Calculated properties

| compound | system | functional | remark | initial-state ΔBE(O 1s) vs. the O mean in the defect-free film [eV] | initial-state oxygen 1s core-electron binding energy minus that of the same atom without the defect [eV] |
|---|---|---|---|---|---|
| non-crystalline Ga-Zn oxide of metal composition Ga:Zn = 1:5 | O atom (bonded to 4 Zn; 3.92 Å from the defect) at an O vacancy (charge +2; the missing O was bonded to 4 Zn; nearest metals Zn at 2.3 Å, Zn at 2.7 Å, Zn at 2.8 Å, Zn at 3.4 Å and Zn at 3.7 Å) | r²SCAN | not checked against measurements; a learned potential made the glass; without the cell's charged background, about 0.2 eV higher per unit of positive charge; with the core hole its sign may differ | 0.02 | 0.23 |
| non-crystalline In-Ga oxide of metal composition In:Ga = 1:2 | O atom (bonded to 1 In and 2 Ga; 2.75 Å from the defect) at an O vacancy holding one H (charge -1; as H on metal; the missing O was bonded to 4 Ga; nearest metals Ga at 1.7 Å, Ga at 2.0 Å, Ga at 2.2 Å, Ga at 2.2 Å and Ga at 3.3 Å) | r²SCAN | not checked against measurements; a learned potential made the glass; it may ionize in a larger cell; metals trap two of the electrons, and in HSE06 such forms are almost never as stable as charge +1; without the cell's charged background, about 0.2 eV higher per unit of positive charge; with the core hole its sign may differ | 0.82 | 0.20 |
| amorphous phase of InGaZnO4 (270 K/ps quench) | O atom (bonded to 2 In and 1 Zn; 3.66 Å from the defect) at an O vacancy holding one H (charge -1; as H on metal; the missing O was bonded to 2 In and 1 Ga; nearest metals Zn at 1.5 Å, In at 1.9 Å, Zn at 2.1 Å, Zn at 2.6 Å and Ga at 3.0 Å) | r²SCAN | not checked against measurements; a learned potential made the glass; metals trap two of the electrons, and in HSE06 such forms are almost never as stable as charge +1; includes a lasting rearrangement of the glass; without the cell's charged background, about 0.2 eV higher per unit of positive charge; with the core hole its sign may differ | -0.04 | -0.02 |
| amorphous multicomponent oxide with In, Ga and Zn cations in a mole ratio of 2:2:1 | O atom (bonded to 2 In, 1 Ga and 1 Zn; 3.12 Å from the defect) at interstitial H (charge -1; as a hydroxyl; nearest metals Ga at 2.3 Å, In at 2.6 Å, In at 2.7 Å, Ga at 2.7 Å and In at 2.9 Å) | r²SCAN | not checked against measurements; a learned potential made the glass; the structure isn't a minimum in HSE06; metals trap two of the electrons, and in HSE06 such forms are almost never as stable as charge +1; without the cell's charged background, about 0.2 eV higher per unit of positive charge; with the core hole its sign may differ | -0.28 | 0.10 |
| amorphous multicomponent oxide with In, Ga and Zn cations in a mole ratio of 5:1:3 | O atom (bonded to 1 In, 1 Ga and 2 Zn; 3.08 Å from the defect) at interstitial H (charge -1; as H on metal; nearest metals Zn at 1.7 Å, Ga at 1.7 Å, Zn at 2.8 Å, Zn at 2.9 Å and Ga at 3.1 Å) | r²SCAN | not checked against measurements; a learned potential made the glass; usually not the lowest form at this charge; includes a lasting rearrangement of the glass; without the cell's charged background, about 0.2 eV higher per unit of positive charge; with the core hole its sign may differ | 0.32 | 0.14 |
| non-crystalline In-Ga oxide of metal composition In:Ga = 3:1 | O atom (bonded to 4 In; 3.29 Å from the defect) at an O vacancy (charge +2; the missing O was bonded to 3 In; nearest metals In at 2.2 Å, In at 2.3 Å, In at 2.3 Å, In at 3.6 Å and In at 3.6 Å) | r²SCAN | not checked against measurements; a learned potential made the glass; without the cell's charged background, about 0.2 eV higher per unit of positive charge; with the core hole its sign may differ | -0.02 | 0.20 |
| amorphous multicomponent oxide with In, Ga and Zn cations in a mole ratio of 4:1:1 | O atom (bonded to 2 In, 1 Ga and 1 Zn; 2.78 Å from the defect) at an O vacancy holding two H (charge 0; as two H on metals; the missing O was bonded to 3 In and 1 Ga; nearest metals In at 2.2 Å, In at 2.2 Å, In at 2.2 Å, Ga at 2.3 Å and In at 3.1 Å) | r²SCAN | not checked against measurements; a learned potential made the glass; with the core hole its sign may differ | 0.36 | 0.38 |
| amorphous multicomponent oxide with In, Ga and Zn cations in a mole ratio of 4:2:3 | O atom (bonded to 2 In and 1 Zn; 3.43 Å from the defect) at interstitial H (charge -1; as a hydroxyl; nearest metals In at 2.6 Å, In at 2.8 Å, Zn at 2.8 Å, In at 2.9 Å and Zn at 3.0 Å) | r²SCAN | not checked against measurements; a learned potential made the glass; it may ionize in a larger cell; metals trap two of the electrons, and in HSE06 such forms are almost never as stable as charge +1; without the cell's charged background, about 0.2 eV higher per unit of positive charge; with the core hole its sign may differ | -0.63 | -0.08 |